Computed values

## Au₂CuIn [Fm3̄m, #225]
PBEsol results
remark: without LO-TO splitting
highest optical phonon frequency at Γ: 148 1/cm

## CoPtCu₅ [R3m, #160]
EAM (force field) results
remark: without LO-TO splitting
highest optical phonon frequency at Γ: 282 1/cm

## ordered Hf₀.₅Zr₀.₅IrCoIn [P4̄m2, #115]
PBEsol results
remark: without LO-TO splitting
highest optical phonon frequency at Γ: 224 1/cm

## ordered Rb₀.₅Cs₀.₅AgTe [P3̄m1, #164]
PET-MAD-S 1.6 (machine-learned potential) results
remark: without LO-TO splitting
highest optical phonon frequency at Γ: 131 1/cm

## TiRh₂Al [P4/mmm, #123]
PET-OMat-S (machine-learned potential) results
remark: without LO-TO splitting
highest optical phonon frequency at Γ: 358 1/cm

## CoIn₂Ni₂ [I4mm, #107]
PET-OMat-S (machine-learned potential) results
remark: without LO-TO splitting
highest optical phonon frequency at Γ: 199 1/cm

## Mg₂Pt₉Au [P4/mmm, #123]
PBEsol results
remark: without LO-TO splitting
highest optical phonon frequency at Γ: 294 1/cm

## ordered HfS₁.₅Se₀.₅ [C2/m, #12]
PET-MAD-S 1.6+D3(BJ) (machine-learned potential) results
remark: without LO-TO splitting
highest optical phonon frequency at Γ: 318 1/cm

## Au₂ZnIn₃ [Pn3̄m, #224]
HSE06 results
remark: without LO-TO splitting
highest optical phonon frequency at Γ: 165 1/cm

## TiRh₄Zn₂Ge [P4/mmm, #123]
PBEsol results
remark: without LO-TO splitting
highest optical phonon frequency at Γ: 288 1/cm

## ordered Mg₀.₂₅Hg₀.₂₅Zn₀.₅Te [Amm2, #38]
PET-MAD-S 1.6 (machine-learned potential) results
remark: without LO-TO splitting
highest optical phonon frequency at Γ: 275 1/cm

## MnPt₆In [P4/mmm, #123]
PET-OMat-S (machine-learned potential) results
remark: without LO-TO splitting
highest optical phonon frequency at Γ: 200 1/cm